First-principles data

1. Mo2C (Pbcn), Ga solute, element-rich limits at μ_i = μ_i(pure element) or where a vacancy formation energy reaches zero, other compounds neglected: optB86b-vdW on r2SCAN geometries (remark: the same calculation in r2SCAN missed its lab check) activation energy for Mo-vacancy-mediated diffusion at equilibrium under Mo-rich conditions, referenced to the most stable site 5.24 eV, equilibrium E_a for Mo-vacancy-assisted diffusion from the ground-state site, C-rich 4.96 eV
2. AlMo3 (Pm-3n), Be solute, element-rich limits at μ_i = μ_i(pure element) or where a vacancy formation energy reaches zero, other compounds neglected: RPBE on r2SCAN geometries (remark: the same calculation in r2SCAN missed its lab check; this route is in doubt) activation energy for Mo-vacancy-mediated diffusion at equilibrium under Mo-rich conditions, referenced to the most stable site 6.66 eV, equilibrium E_a for Mo-vacancy-assisted diffusion from the ground-state site, Al-rich 5.12 eV
3. MoP (P-6m2), Ge solute, element-rich limits at μ_i = μ_i(pure element) or where a vacancy formation energy reaches zero, other compounds neglected: r2SCAN (remark: this method missed its lab check; this route is in doubt) activation energy for Mo-vacancy-mediated diffusion at equilibrium under Mo-rich conditions, referenced to the most stable site 10.17 eV, equilibrium E_a for Mo-vacancy-assisted diffusion from the ground-state site, P-rich 5.93 eV
4. Mo3Si (Pm-3n), K solute, element-rich limits at μ_i = μ_i(pure element) or where a vacancy formation energy reaches zero, other compounds neglected: PBEsol on r2SCAN geometries (remark: the same calculation in r2SCAN missed its lab check) activation energy for Mo-vacancy-mediated diffusion at equilibrium under Mo-rich conditions, referenced to the most stable site 4.42 eV, equilibrium E_a for Mo-vacancy-assisted diffusion from the ground-state site, Si-rich 3.93 eV
5. MoSi2 (I4/mmm), Y solute, element-rich limits at μ_i = μ_i(pure element) or where a vacancy formation energy reaches zero, other compounds neglected: r2SCAN (remark: this method missed its lab check; may not be converged with the cell's size; this route is in doubt) activation energy for Mo-vacancy-mediated diffusion at equilibrium under Mo-rich conditions, referenced to the most stable site 10.51 eV, equilibrium E_a for Mo-vacancy-assisted diffusion from the ground-state site, Si-rich 7.65 eV